| crystal | space group | case | theory | remark | result | expt. |
|---|---|---|---|---|---|---|
| CaSbO2Cl | No. 11 | (001) biaxial strain, ε = +2% | DFT-r2SCAN | - | first-shell O bond distance (max.) 2.210 angstrom; strain perpendicular to the (001) plane -1.372 % | - |
| Ti2ScB6 | No. 191 | - | DFT (LDA) | - | density of states within about 0.2 eV of the Fermi energy 0.194 states/eV per atom | - |
| ordered Mg0.5Hg0.5Se0.5Te0.5 | No. 156 | - | DFT-PBEsol | without LO-TO splitting | ω_max(Γ) 279 1/cm | - |
| GaAu2Y3 | No. 123 | - | DFT (LDA) | - | E_form -0.81 eV atom⁻¹ | - |
| ordered MgS0.5Se0.5 | No. 122 | - | PBE0 | - | computed minimum direct band gap 4.630 eV | - |
| Ni2In-type GaPtMn | - | - | PET-OMat-S (machine-learned potential) | - | frequency of the lowest Γ-point optical mode (negative values denote imaginary frequencies) 60.88 1/cm | - |
| niobium(II) oxide | No. 221 | - | SOGGA11 | - | computed band-gap energy 0.00 eV | band gap 0 eV (NaCl type, a metal, no gap) |
| Al2CS | No. 122 | - | DFT (LDA) | doubtful | orientationally averaged effective hole mass (harmonic average) 0.492 m_0 | - |
| L12-ordered PtFe3 | - | (110) biaxial strain, ε = -1.2% | MEAM (force field) | - | energy difference ΔE with respect to the unstrained lattice 3.524 meV atom⁻¹; mean in-plane stress (negative in compression) -3.740 GPa | - |
| ordered Ge0.5Sn0.5Se0.5Te0.5 | No. 166 | - | PET-OMat-S (machine-learned potential) | without LO-TO splitting | ω_max(Γ) 166 1/cm | - |
| InNiAu | No. 216 | same cell size and shape as AuAgIn | DFT-r2SCAN | - | net spin moment 0.13 μB per atom | - |
| ordered Ti3In0.5Ga0.5 | No. 187 | - | r²SCAN+SOC | - | atomic volume 17.1 Å3/atom | - |